Calculated properties

crystal  symmetry  case  method  remark  result
clean (110) surface of molybdenum in comparison with amorphous SiO2 bearing 4.1 OH per square nanometer  -  initial uptake of tricarbonyl(trimethylenemethane)ruthenium after the inhibitor acetylacetone (enol) (100 Pa; a layer with a one-molecule gap in each cell wherever it stays), precursor at 10 Pa  transition-state theory on r2SCAN+rVV10 (no better than guessing on published processes)  this method missed its lab check on sticking probabilities; first steps on ideal surfaces, not a film's selectivity; one patch of a glass that a learned potential made; the reference surface relaxed to a lower form; the slab has a lower form; this approach missed its lab check on selectivity; uptake on Mo(110) is rough  log10 uptake rate on Mo(110) minus log10 uptake rate on SiO2 at 150 °C 3.5
SiF3-OSiH3 + NH4⁺/F⁻ (aqueous Si–O cleavage, SiO2 cluster model)  -  3 further explicit waters, etchant at 1 mol/L, its parts already together, associative path  ωB97M-V/C-PCM//B3LYP-D4  this method missed its lab check; no saddle was found, so a constrained structure stands in for it; in ωB97M-V/SMD it lies below a neighboring minimum, so is no barrier from that side  G(TS1) − G(separated reactants) for Si–F formation at 25 °C 30.5 kJ/mol
β-Si3N4  -  interstitial carbon (C_i), net spin 1 μB at charge +3 and 0 μB at charge +2, in a metastable form at charge +2  HISS  such values missed their lab check  emission FWHM at 0 K for electron capture in charge state +3 0.77 eV
amorphous WO3 with 4.1 OH per nm² (a model of tungsten's native oxide) versus amorphous SiO2 with 4.1 OH per nm²  -  initial uptake of (cyclopentadienyl)trimethoxohafnium with no inhibitor, precursor at 10 Pa  transition-state theory on HSE06-D3(BJ)//r2SCAN+rVV10 (no better than guessing on published processes)  r2SCAN+rVV10 missed its lab check on sticking probabilities; first steps on ideal surfaces, not a film's selectivity; one patch of a glass that a learned potential made; the slab has a lower form; this approach missed its lab check on selectivity; uptake on oxidised W may be too high  log10 of the uptake rate on oxidised W over that on SiO2 at 150 °C 0.0; log10 of the uptake rate on oxidised W over that on SiO2 at 250 °C 0.0; log10 of the uptake rate on oxidised W over that on SiO2 at 350 °C 0.4
gas-phase dissociation AlH(iPr) → Al(iPr) + H  -  -  PBE0-D3(BJ)//ωB97X-D3(BJ)  not checked against measurements  bond dissociation energy (BDE) at 0 K 2.05 eV
Re at the coincidence interface of Mo(110) with bcc Ta(110)  -  one solute atom per 0.63 nm², matched at 9:8 surface cells, rotated by 19.5°, Ta strained by 1.1% and 1.1%  RPBE  the same calculation in r2SCAN missed its lab check; an idealized interface, with no sites tried inside the Ta; an atom of the conductor has entered the other material  effect of solute on work of separation, per solute atom, Rice-Wang (positive = cohesion-enhancing, negative = embrittling), Mo-side fracture surface carrying the solute 0.28 eV
amorphous In-Ga-Zn oxide (In:Ga:Zn = 3:2:1)  -  O atom (bonded to 2 In and 1 Zn; 2.62 Å from the defect) at interstitial H (charge -1; as H on metal; nearest metals In at 1.9 Å, In at 1.9 Å, Zn at 2.7 Å, In at 3.2 Å and In at 3.3 Å)  r²SCAN  not checked against measurements; a learned potential made the glass; usually not the lowest form at this charge; without the cell's charged background, about 0.2 eV higher per unit of positive charge; with the core hole its sign may differ  O 1s XPS binding energy shift (initial-state approximation) referenced to the mean of all O sites in the defect-free film -0.29 eV; initial-state ΔBE(O 1s) vs. the same atom without the defect -0.33 eV
amorphous oxide with a metal composition of In:Ga:Zn = 3:1:2  -  O atom (bonded to 3 In; 3.17 Å from the defect) at an O vacancy holding one H (charge +1; as H on metal; the missing O was bonded to 2 In and 1 Ga; nearest metals In at 2.0 Å, In at 2.4 Å, Ga at 2.4 Å, Ga at 3.2 Å and Zn at 3.5 Å)  r²SCAN  such values missed their lab check; a learned potential made the glass  oxygen-17 quadrupolar coupling C_Q 6.02 MHz; asymmetry parameter η of the electric field gradient tensor 0.48
tetragonal Ca-Zn-Al compound CaZn2Al2  No. 139  (111) top surface, current along [1-10], single crystal with fully diffuse surfaces  r2SCAN + a Boltzmann size-effect model  not checked against measurements; its bulk resistivity comes from a calculation that missed its lab check  resistivity of a 5 nm wide square wire at 295 K 26.2 μΩ cm; resistivity of a 10 nm wide square wire at 295 K 16.9 μΩ cm; resistivity of a 20 nm wide square wire at 295 K 12.2 μΩ cm
model SiOCH: methylated a-SiO2, 2.8 Si-CH3 nm⁻², 1.4 OH nm⁻²  -  bis(cyclopentadienyl)cobalt adsorbed on a full inhibitor layer of acetic acid (bound by AcOH + OH* → C2H3O2* + H2O; 0.7 per nm²), 1.45 nm² cell, gas at 10 Pa  transition-state theory on rev-vdW-DF2//r2SCAN+rVV10  not checked against measurements; one patch of a glass that a learned potential made; the slab may have a lower form; with estimated vibrations  log10 of the fractional coverage of physisorbed or chemisorbed intact molecules in equilibrium with the gas at 250 °C, not counting reactions -7.8
wurtzite ZnO  P63mc  Fe on Zn's site, charge +1, 5 unpaired electrons, no free-carrier scattering, 1e20 defects/cm³, averaged over directions  r2SCAN + T-matrix and Boltzmann transport  this method missed its lab check on dopants that give free carriers; leaves out scattering by the defect's spin or reorientation  lattice thermal conductivity at 300 K with defect scattering from the mass difference only 47.8 W/mK
Y-substituted polar orthorhombic HfO2 with Y on 6.25% of cation sites and 1.56% of the O sites vacant to compensate it  -  (001) film at +2% biaxial strain, one quasi-random Hf30Y2O63 cell  r²SCAN  not checked against measurements  orientationally averaged static dielectric constant, clamped cell 24.5; film k value (static, out-of-plane, fixed strain) 25.5; mean electronic dielectric constant 4.62; ε11^S (static, a = long axis) 20.4; ε22(0), electronic plus ionic, at fixed strain 27.6; static dielectric constant parallel to the polarization axis c at constant strain 25.5
Σ13 [-111] STGB with a (431) boundary plane in FCC Ag  -  -  r²SCAN  -  r_void,max (void center to nearest nucleus) 2.21 Å
amorphous Al2O3 with 7.2 OH per 100 Å² of surface  -  reaction OH* + CF3COOH → O2CCF3* + H2O, 1.11 nm² cell  optB88-vdW//r2SCAN+rVV10  not checked against measurements; one patch of a glass that a learned potential made; the slab has a lower form  ΔEr for forming the adsorbed products from the non-interacting reactants -1.29 eV; ΔE, separated reactants → separated products 0.09 eV; reaction energy for desorption of the gaseous product 1.39 eV
Co_3 cluster on monolayer MoSe2  -  lowest form found, unreacted with the surface  PBEsol  the same calculation in r2SCAN+rVV10 missed its lab check; an atom lies within the surface; rests on an intact structure that is metastable against reacting with the surface; the flat form isn't level  ΔE for detaching one adatom to infinite separation on the surface 0.55 eV
otherwise H-covered Si(111)  -  reaction SiH3CH3(g) → SiH3* + CH3* (dissociative adsorption) at two neighbouring top atoms (bare Si and bare Si), 1.15 nm² cell  transition-state theory on HSE06-D3(BJ)//r2SCAN+rVV10  r2SCAN+rVV10 missed its lab check on barriers  log10 k (s⁻¹) for barrier crossing from the adsorbed state, 800 °C 7.4; log10 k (s⁻¹) for barrier crossing from the adsorbed state, 1000 °C 8.1